Formula  Space group  Case  Functional  Remark  Result
α-Al2O3  -  interstitial W, in its lowest form at each charge  HSE06  the same atoms are lower as another defect; a doubtful state; not checked against measurements  ΔEf (q = +4, EF = E_VBM) at a hydrostatic volume change ΔV/V0 = -1.5% 616 meV; ΔEf (q = +4, EF = E_VBM) at a hydrostatic volume change ΔV/V0 = +1.5% -599 meV; ΔE_form (-2% biaxial strain, (001) plane, q = +4, EF at VBM) 1376 meV; ΔE_form (+2% biaxial strain, (001) plane, q = +4, EF at VBM) -417 meV; change in defect formation energy at -1% strain under uniaxial stress along [100] for charge state +4, most favorable orientation, Fermi level at the VBM 239 meV; change in defect formation energy at +1% strain under uniaxial stress along [100] for charge state +4, most favorable orientation, Fermi level at the VBM -77 meV
single Ti atom on free-standing monolayer 1H-MoSe2 with a V_MoSe6 vacancy complex (one Mo and its six Se neighbours missing)  -  -  rev-vdW-DF2 on r2SCAN+rVV10 geometries  the same calculation in r2SCAN+rVV10 missed its lab check; the empty opening is metastable  E_sheet + E_free atom − E_sheet+atom at the most stable site 7.51 eV; energy at the most stable site relative to an adatom on the pristine sheet -5.34 eV
O at the (11-23)[1-100] symmetric tilt grain boundary in hcp Ru  -  interstitial, 1.21 solute atoms per nm²  r2SCAN + Landauer transport  this method missed its lab check on pure metals' clean boundaries; may not be converged  solute-induced increase in specific grain boundary resistance -0.032 fΩ m²; RA 0.617 fΩ m²; ⟨R⟩, average electron reflection probability 51.8 %; conductance per area from the Landauer formula 0.8397 ×10¹⁵ S/m²
zinc-blende GeSi  F-43m  Mg on Ge's site, ordered model, charge -2, no free-carrier scattering, 1e20 defects/cm³, 300 K, relaxation-time approximation  HSE06 (partly with r2SCAN force constants) + T-matrix and Boltzmann transport  the same calculation in r2SCAN missed its lab check on dopants that give free carriers; the change in the bonds probably reaches beyond the atoms calculated; the real, disordered material conducts heat much less well  upper cutoff frequency for 50% of the cumulative phonon thermal conductivity 1.5 THz; phonon mean free path at 50% cumulative thermal conductivity 730 nm
HfO2/SiO2 bilayer on (001)-oriented Si0.5Ge0.5 epitaxially strained to the Si lattice  -  Si atom (bonded to 4 O at 1.62 to 1.63 Å; 2.4 Å into the amorphous SiO2 from the Si0.5Ge0.5/SiO2 interface at the channel's lower face) in a stack  r2SCAN ΔSCF on HSE06 geometries  atoms' shifts narrowly missed their lab check; one small model of the interface; the alloy is an ordered stand-in; the frozen core made Si's shifts 12% too large in test molecules; includes this model's interface dipole  Si 2p binding energy shift relative to the average inside the Si0.5Ge0.5 layer 3.91 eV
unimolecular decomposition of RuHCl2(g) to RuHCl(g) and Cl(g)  -  -  PBE0-D3(BJ)//ωB97X-D3(BJ)  not checked against measurements; a ground state's spin is unsure  BDE(0 K) 3.88 eV
gas-phase ion-pair formation e⁻ + EtNH2 → CH2NH2⁺ + CH3⁻ + e⁻  -  parent molecule: ethylamine  r2SCAN-D4//ωB97X-D3(BJ)  not checked against measurements  0 K thermochemical limit for the reaction 9.71 eV
amorphous In-Ga-Zn-O (In:Ga:Zn = 5:1:6)  -  O atom (bonded to 2 In and 2 Zn; 3.70 Å from the defect) at interstitial H (charge +1; as a hydroxyl; nearest metals In at 2.6 Å, In at 2.6 Å, In at 2.7 Å, In at 2.8 Å and Zn at 3.5 Å)  r2SCAN  not checked against measurements; a learned potential made the glass; includes a lasting rearrangement of the glass; without the cell's charged background, about 0.2 eV higher per unit of positive charge; with the core hole its sign may differ  initial-state ΔBE(O 1s) vs. the O mean in the defect-free film 0.07 eV; change in the atom's initial-state O 1s binding energy on introducing the defect 0.06 eV